[r2SCAN+rVV10] Ag5AlCl8 (I-4m2): in-plane (ab) electron effective mass = 0.56 mₑ, effective mass of electrons along the crystallographic c axis = 0.43 mₑ
[r2SCAN meta-GGA] Ba3Si6O12N2 (No. 147): in-plane (ab) electron effective mass = 0.56 mₑ, effective mass of electrons along the crystallographic c axis = 0.49 mₑ